Crystal  Case  Functional  Remark  Result
Ti solute at the (20-21)[1-210] symmetrical tilt grain boundary in hcp Ru  ground-state solute position, one solute per 0.72 nm² of boundary  r²SCAN  -  shortest Ti-Ru distance from the solute 2.69 Å; Q_Bader(Ti solute) 1.47 e; Ti solute Voronoi volume 14.9 Å³
reaction of Ir(CH2CHCH2)(CO)3 with HI to form IrI(CO)3 and CH3CHCH2 in the gas phase  -  ωB97M-V//ωB97X-D3(BJ)  this method missed its lab check on transition metals' reaction enthalpies  enthalpy of reaction at 298 K -90.8 kJ mol⁻¹; reaction free energy ΔG at 100 °C and 1 bar -105.3 kJ mol⁻¹; reaction free energy ΔG at 200 °C and 1 bar -109.0 kJ mol⁻¹; reaction free energy ΔG at 300 °C and 1 bar -112.4 kJ mol⁻¹; reaction free energy ΔG at 400 °C and 1 bar -115.7 kJ mol⁻¹